At the ωB97M-V/SMD//B3LYP-D4 level, the HF-induced Si-Si cleavage of the SiGe model cluster SiH2(OH)-Si(SiH3)2GeH3 in water (3 further explicit waters, etchant at 1 mol/L, associative path) (remark: this method missed its lab check) shows a gas-phase electronic contribution to the activation free energy at 25 °C of 7.6 kJ mol⁻¹, a continuum solvation term of the activation Gibbs energy ΔG‡ at 25 °C of -17.3 kJ mol⁻¹, a ΔZPE term of the free-energy barrier ΔG‡ at 25 °C of 6.0 kJ mol⁻¹, a thermal enthalpy correction to ΔG‡ (excluding ZPE) at 25 °C of -3.5 kJ mol⁻¹ and a -TΔS term in the Gibbs free energy barrier at 25 °C of 60.8 kJ mol⁻¹.
At the transition-state theory on rev-vdW-DF2//r2SCAN+rVV10 level, N,N-dimethylaniline adsorbed on bare W(110) (1.13 nm² cell, gas at 10 Pa) (remark: this method missed its lab check on desorption) shows a log10 θeq of the intact molecule at 250 °C, neglecting reactions of 0.0.
At the B2GP-PLYP-D3(BJ)//ωB97X-D3(BJ) level, the gas-phase dissociative electron attachment e⁻ + SnMe3(iPr) → SnMe2(iPr) + CH3⁻ (remark: not checked against measurements) shows a 0 K thermochemical limit for the reaction of 2.96 eV.
According to DFT-r2SCAN, an In atom (with a share of the trapped electrons; neighbours O at 2.19, 2.25, 2.25, 2.28 and 2.31 Å; nearest metal Ga at 2.76 Å; 1.67 Å from the defect) at an O vacancy (charge 0; the missing O was bonded to 1 In, 2 Ga and 1 Zn; nearest metals Ga at 1.6 Å, In at 1.7 Å, Ga at 2.5 Å, Zn at 2.6 Å and In at 3.8 Å) in amorphous InGaZnO_x (In/Ga/Zn molar ratio 1/2/1) (remark: a learned potential made the glass) has a change in atomic-sphere s occupancy Δns (same atom, with the defect minus without) of 0.08.